Simulation summary

Si: silicon with 2 C and 1 Ni added, and 1 Si removed, structure 3c7b19
functional: PBEsol
energy difference ΔE with respect to the starting configuration: -0.22 eV